| Compound | Space group | System | Method | Remark | Result |
|---|---|---|---|---|---|
| single V atom on free-standing graphene with a six-atom vacancy (one ring removed) whose 6 edge atoms are substituted by O | - | adsorbed state, relaxed | r²SCAN+rVV10 | - | Bader charge of V 0.92 e; Hirshfeld moment of V 3.77 μB; net spin moment 3.83 μB; shortest V-O distance 2.17 Å |
| ruthenium monoaluminide | #221 | V occupying the Al site at the (110) glide plane, sheared to the top of the [001] slip barrier, | r²SCAN | this method probably overstates the magnetism | Bader charge of V (on the site nearest the fault plane) 1.11 e; distance from V to its nearest atom (on the site nearest the fault plane) 2.382 Å; Bader charge of V (far from the fault) 1.23 e; distance from V to its nearest atom (far from the fault) 2.561 Å |
| germanium | #194 | V substituting for Ge at the I3-type (T2) stacking fault on the (0001) plane, q = +1 | r²SCAN | the charge may not stay on the guest | Bader charge of V (on the site nearest the fault plane) 1.03 e; distance from V to its nearest atom (on the site nearest the fault plane) 2.463 Å; Bader charge of V (far from the fault) 1.03 e; distance from V to its nearest atom (far from the fault) 2.466 Å |
| one V atom on free-standing monolayer h-BN with a single B vacancy whose 3 rim atoms are replaced by O | - | where it lands | r²SCAN+rVV10 | - | Bader charge of V 0.22 e; Hirshfeld moment of V 4.36 μB; net spin moment 5 μB; shortest V-O distance 2.19 Å |
| carborundum | #216 | substitutional V on the Si site at the (111) extrinsic stacking fault, q = +1 | r²SCAN | - | Bader charge of V (on the site nearest the fault plane) 1.72 e; distance from V to its nearest atom (on the site nearest the fault plane) 1.924 Å; Bader charge of V (far from the fault) 1.70 e; distance from V to its nearest atom (far from the fault) 1.92 Å |